## a-GaZnO (Ga:Zn = 1:5), H atom (of a hydroxyl; nearest O at 0.980 and 1.84 Å; its O has Zn at 2.01 Å (which has 4 O), Zn at 2.03 Å (3 O), Zn at 2.06 Å (4 O)) at interstitial H (charge -1; as a hydroxyl; nearest metals Zn at 2.4 Å, Zn at 2.5 Å, Zn at 2.5 Å, Zn at 2.6 Å and Ga at 2.8 Å)
HSE06 on r²SCAN geometries results
remark: such values missed their lab check, which had only other elements; a learned potential made the glass; metals trap two of the electrons, and in HSE06 such forms are almost never as stable as charge +1; includes a lasting rearrangement of the glass
²H quadrupolar coupling constant (C_Q): 0.247 MHz
asymmetry parameter η of the electric field gradient tensor: 0.00

## amorphous oxide with a metal composition of In:Ga:Zn = 2:1:3, H atom (neighbours Zn at 1.75 Å (which has 3 O), In at 1.88 Å (4 O); nearest O at 2.90 and 2.90 Å) at interstitial H (charge -1; as H on metal; nearest metals Zn at 1.7 Å, In at 1.9 Å, Zn at 2.9 Å, Zn at 3.4 Å and Ga at 3.5 Å)
HSE06 on r²SCAN geometries results
remark: such values missed their lab check, which had only other elements; a learned potential made the glass; usually not the lowest form at this charge; includes a lasting rearrangement of the glass
²H quadrupolar coupling constant (C_Q): 0.063 MHz
asymmetry parameter η of the electric field gradient tensor: 0.22

## amorphous oxide with a metal composition of In:Ga:Zn = 2:3:1, H atom (neighbours Ga at 1.64 Å (which has 3 O), In at 1.93 Å (4 O); nearest O at 2.73 and 2.73 Å) at an O vacancy holding two H (charge +2; as one H on metal and a hydroxyl; the missing O was bonded to 1 In and 2 Ga; nearest metals Ga at 1.9 Å, In at 1.9 Å, Ga at 3.1 Å, Ga at 3.2 Å and Ga at 3.6 Å)
r²SCAN results
remark: such values missed their lab check, which had only other elements; a learned potential made the glass; includes a lasting rearrangement of the glass
²H quadrupolar coupling constant (C_Q): 0.076 MHz
asymmetry parameter η of the electric field gradient tensor: 0.23

## amorphous oxide with a metal composition of In:Ga:Zn = 1:3:6, H atom (neighbours Zn at 1.62 Å (which has 3 O), Zn at 1.69 Å (3 O); nearest O at 2.41 and 2.56 Å) at an O vacancy with one H 2.9 Å away (charge -1; as H on metal; the missing O was bonded to 1 Ga and 2 Zn; the metals nearest to the vacant site are Ga at 1.5 Å, Zn at 1.7 Å, Zn at 1.8 Å, Zn at 2.7 Å and Ga at 3.3 Å)
r²SCAN results
remark: such values missed their lab check, which had only other elements; a learned potential made the glass; metals trap two of the electrons, and in HSE06 such forms are almost never as stable as charge +1
²H quadrupolar coupling constant (C_Q): 0.076 MHz
asymmetry parameter η of the electric field gradient tensor: 0.28